- tetragonal intermetallic RhNiAl2 in P4/mmm: PBEsol computed band gap 0.0 eV